Simulation summary

According to DFT-r2SCAN, the (010) CrMoAs2 surface [Pmc21] (film thickness 18.7 Å) has an average DOS within approximately ±0.2 eV of the Fermi level of 0.748 states/eV per atom.
According to DFT-r2SCAN, the (11-20) AuCu5Sn6 surface [P-31m] (film thickness 10.8 Å) has an average DOS within approximately ±0.2 eV of the Fermi level of 0.387 states/eV per atom.
According to DFT-PBEsol, Sc4AgZn [P4/mmm] has an average DOS within approximately ±0.2 eV of the Fermi level of 1.673 states/eV per atom, a shear modulus (VRH average) of 32.61 GPa, an E_VRH of 84.79 GPa, an elastic constant C11 of 99.45 GPa, an elastic constant C12 of 48.36 GPa and an elastic constant C13 of 61.89 GPa.
At the DFT (LDA) level, the (11-20) Mo2GaB surface [P63/mmc] (film thickness 7.7 Å) shows an average DOS within approximately ±0.2 eV of the Fermi level of 0.677 states/eV per atom.
At the DFT-PBEsol level, the (11-20) Mg2Ag3In surface [P-3m1] (film thickness 7.0 Å) (remark: doubtful) shows an average DOS within approximately ±0.2 eV of the Fermi level of 0.425 states/eV per atom.
At the DFT-r2SCAN level, a two-dimensional crystal of CoO2 [R-3m] (layer number N = 1) shows an average DOS within approximately ±0.2 eV of the Fermi level of 0.640 states/eV per atom, a spin polarization around the Fermi energy of -99.97 % and a maximum local spin moment of 0.710 Bohr magnetons.
At the DFT-HSE06 level, LaTa2Ru3 [P4/mmm] shows an average DOS within approximately ±0.2 eV of the Fermi level of 0.542 states/eV per atom.
At the DFT (LDA) level, Ni2CuSn4 [R-3m] shows an average DOS within approximately ±0.2 eV of the Fermi level of 0.345 states/eV per atom.
According to r2SCAN+D3(BJ), YGaI [P-3m1] has an average DOS within approximately ±0.2 eV of the Fermi level of 0.197 states/eV per atom.
At the DFT-PBEsol level, a thin film exposing the (10-10) face of MoVC2 (thickness of about 10 Å, with substitution of the outermost C by B) shows an average DOS within approximately ±0.2 eV of the Fermi level of 0.719 states/eV per atom.
According to DFT-r2SCAN, Y4RuNi3 [P4/mmm] has an average DOS within approximately ±0.2 eV of the Fermi level of 0.524 states/eV per atom.
At the DFT-HSE06 level, the (110) TiAu2Cu surface [P4/mmm] (film thickness 4.2 Å) shows an average DOS within approximately ±0.2 eV of the Fermi level of 0.315 states/eV per atom and a spin polarization around the Fermi energy of 22.27 %.
According to r2SCAN+D4, the (10-11) surface of Sr4In2Ga [R-3m] (14.3 Å film) has an average DOS within approximately ±0.2 eV of the Fermi level of 0.945 states/eV per atom.
According to DFT-PBEsol, the (110) CrB-type YGe surface (film thickness 15.8 Å) has an average DOS within approximately ±0.2 eV of the Fermi level of 0.633 states/eV per atom.
According to DFT-r2SCAN, a two-dimensional crystal of CoTeS [P3m1] (2 layers thick) has an average DOS within approximately ±0.2 eV of the Fermi level of 0.466 states/eV per atom.
According to BLYP, Mg3PtAu2 [P4/mmm] has an average DOS within approximately ±0.2 eV of the Fermi level of 0.313 states/eV per atom.